First-principles data

## 8H-SiC, at 4 gigapascals
r2SCAN meta-GGA results
change in cell volume: -1.686 %

## B2NP in P-4m2, at 6 gigapascals
r2SCAN meta-GGA results
change in cell volume: -2.378 %

## BN in P-6m2, at 3 GPa
r2SCAN+rVV10 results
change in cell volume: -5.645 %

## Ga2AlP3 in I-4m2, at 3 gigapascals
r2SCAN meta-GGA results
change in cell volume: -3.094 %

## Sn5Ge2Si3 in R3m, at 3 gigapascals
DFT (PBEsol) results
change in cell volume: -4.995 %

## Mo2Ag2Cu in I4mm, at 12 gigapascals
r2SCAN meta-GGA results
change in cell volume: -5.672 %

## Nb2Ni3RhAl6 in I4mm, at 20 gigapascals
r2SCAN meta-GGA results
change in cell volume: -9.132 %

## MgZrN2 in R-3m, at 5 gigapascals
r2SCAN meta-GGA results
change in cell volume: -2.472 %

## In3GaSe2S2 in R3m, at 6 gigapascals
r2SCAN+D3(BJ) results
change in cell volume: -12.31 %

## Sc2AlN3 in I4/mmm, at 3 GPa
HSE06 hybrid DFT results
change in cell volume: -1.308 %

## CuIn2PSe2 in I-4m2, at 2 gigapascals
r2SCAN meta-GGA results
change in cell volume: -2.893 %

## Li3MoO3F3 in R3, at 3 gigapascals
r2SCAN meta-GGA results
change in cell volume: -3.990 %

## Ni5AuSn6 in R-3, at 4 gigapascals
r2SCAN meta-GGA results
change in cell volume: -3.053 %

## Hf2N2S in P-3m1, at 8 gigapascals
r2SCAN meta-GGA results
change in cell volume: -3.972 %

## In5NP2As2 in R3m, at 1 gigapascals
r2SCAN meta-GGA results
change in cell volume: -1.405 %

## Be2Zn3SSe4 in R3m, at 2 GPa
r2SCAN meta-GGA results
change in cell volume: -2.574 %

## InAlN2 in R-3m, at 7.5 gigapascals
r2SCAN meta-GGA results
change in cell volume: -3.073 %

## CsScGeBr6 in P312, at 2 gigapascals
r2SCAN meta-GGA results
change in cell volume: -13.64 %

## RaSnF6 in R-3, at 3 GPa
r2SCAN meta-GGA results
change in cell volume: -5.986 %

## Ga2AlP2As in I-4m2, at 2 gigapascals
r2SCAN meta-GGA results
change in cell volume: -2.222 %

## Pb3Sn2SeTe4 in I4mm, at 3 gigapascals
r2SCAN meta-GGA results
change in cell volume: -6.408 %

## Al5P2As3 in I-4m2, at 6 gigapascals
r2SCAN meta-GGA results
change in cell volume: -6.238 %

## NaSrInF6 in P312, at 2.5 GPa
r2SCAN meta-GGA results
change in cell volume: -4.321 %

## AgTlI2 in I4/mcm, at 4 gigapascals
HSE06 hybrid DFT results
change in cell volume: -14.29 %